Crystal & System & Theory & Remark & Thermochemical reaction threshold ΔE(0 K) [eV] \\
\hline
dissociative electron capture by gaseous WHCl to give WCl⁻ and atomic hydrogen & - & PBE0-D3(BJ)//ωB97X-D3(BJ) & not checked against measurements & 1.54 \\
electron-impact cracking of Co(SiCl$_{3}$)(CO)$_{3}$ gas to Co(SiCl$_{3}$)(CO)$_{2}$⁺ + CO + 2e⁻ & - & ωB97M-V//ωB97X-D3(BJ) & not checked against measurements; far from the other functionals; the double hybrid and the other functionals disagree & 8.21 \\
gas-phase dissociative electron attachment e⁻ + SiMe2(OSiMe3)2 → (CH3)3SiOSi(CH3)OSi(CH3)3 + CH3⁻ & parent molecule: octamethyltrisiloxane & B2GP-PLYP-D3(BJ)//ωB97X-D3(BJ) & not checked against measurements & 4.03 \\
dissociative attachment process e + WO$_{2}$ → O⁻ + WO in the gas phase & - & r²SCAN-D4//ωB97X-D3(BJ) & not checked against measurements; a ground state's spin is unsure & 5.84 \\
dissociative ionization of gaseous GaCl$_{3}$(NH$_{3}$) by electron impact to give GaCl$_{3}$ + NH$_{3}$⁺ + 2 e⁻ & - & CCSD(T)//ωB97X-D3(BJ) & not checked against measurements & 11.46 \\
the gas-phase dissociative electron attachment e⁻ + TaCl3(NEtMe) → TaCl2(NEtMe) + Cl⁻ & - & ωB97M-V//ωB97X-D3(BJ) & not checked against measurements; a ground state's spin is unsure; spin-contaminated & 1.02 \\
the gas-phase dissociative ionization e⁻ + WO2Cl → WOCl + O⁺ + 2 e⁻ & - & CCSD(T)//ωB97X-D3(BJ) & not checked against measurements; a large triples correction & 20.62 \\
H⁺ fragment ion production via e⁻ + SiH$_{2}$(NSi$_{2}$H$_{6}$) → SiH(NSi$_{2}$H$_{6}$) + H⁺ + 2e⁻ in the gas phase & - & r²SCAN-D4//ωB97X-D3(BJ) & not checked against measurements & 16.16 \\
gas-phase ion-pair formation e⁻ + 1-C4F8 → CF2CFCF2CF2⁺ + F⁻ + e⁻ & parent molecule: octafluoro-1-butene & ωB97M-V//ωB97X-D3(BJ) & not checked against measurements & 10.63 \\
the gas-phase dissociative ionization e⁻ + allyl → C2H3⁺ + CH2 + 2 e⁻ & parent molecule: allyl radical & ωB97M-V//ωB97X-D3(BJ) & not checked against measurements & 13.80 \\
gas-phase ion-pair formation e⁻ + MoMe(CO) → MoMe⁻ + CO⁺ + e⁻ & - & ωB97M-V//ωB97X-D3(BJ) & not checked against measurements & 14.55 \\
gas-phase dissociative electron attachment e⁻ + InMeBr2 → InMeBr + Br⁻ & - & ωB97M-V//ωB97X-D3(BJ) & not checked against measurements & 0.15 \\
the gas-phase ion-pair formation e⁻ + SiHClI2 → SiClI2⁺ + H⁻ + e⁻ & - & CCSD(T)//ωB97X-D3(BJ) & not checked against measurements & 10.30 \\
gas-phase ion-pair formation e⁻ + SnCl3(NEt2) → SnCl3⁻ + NEt2⁺ (rearranged) + e⁻ & - & PBE0-D3(BJ)//ωB97X-D3(BJ) & not checked against measurements & 3.55 \\
gas-phase dissociative ionization e⁻ + MoCpCl → MoCl + Cp⁺ + 2 e⁻ & - & B2GP-PLYP-D3(BJ)//ωB97X-D3(BJ) & not checked against measurements & 12.31 \\
gas-phase ion-pair formation e⁻ + Zr(NMe2)2 → Zr(NMe2)⁺ (rearranged) + NMe2⁻ + e⁻ & - & B2GP-PLYP-D3(BJ)//ωB97X-D3(BJ) & not checked against measurements; a ground state's spin is unsure & 9.05 \\
polar dissociation of an isolated SiClI$_{3}$ molecule to SiClI$_{2}$⁺ and I⁻ by electron impact & - & B2GP-PLYP-D3(BJ)//ωB97X-D3(BJ) & not checked against measurements & 7.32 \\
gas-phase dissociative ionization e⁻ + Hf(OMe)3 → Hf(OMe)2 + OCH3⁺ (rearranged) + 2 e⁻ & - & CCSD(T)//ωB97X-D3(BJ) & not checked against measurements & 11.95 \\
the gas-phase ion-pair formation e⁻ + Cu(acac)(CO) → Cu(acac)⁻ + CO⁺ + e⁻ & acac: acetylacetonato & ωB97M-V//ωB97X-D3(BJ) & not checked against measurements & 15.32 \\
NbCl$_{5}$⁻ + H$_{2}$O⁺ ion-pair channel of gas-phase NbCl$_{5}$(OH$_{2}$) under electron impact & - & PBE0-D3(BJ)//ωB97X-D3(BJ) & not checked against measurements & 9.84 \\
I⁺ fragment ion production via e⁻ + SiClI → SiCl + I⁺ + 2e⁻ in the gas phase & - & PBE0-D3(BJ)//ωB97X-D3(BJ) & not checked against measurements & 13.34 \\
the gas-phase ion-pair formation e⁻ + SeHI → SeH⁺ + I⁻ + e⁻ & - & CCSD(T)//ωB97X-D3(BJ) & not checked against measurements & 8.47 \\
electron-impact cracking of MoCl$_{4}$(OH) gas to MoCl$_{4}$⁺ + OH + 2e⁻ & - & r²SCAN-D4//ωB97X-D3(BJ) & not checked against measurements & 11.27 \\
dissociative electron capture by gaseous MoCl$_{3}$ to give MoCl$_{2}$⁻ and atomic chlorine & - & CCSD(T)//ωB97X-D3(BJ) & not checked against measurements & 1.48 \\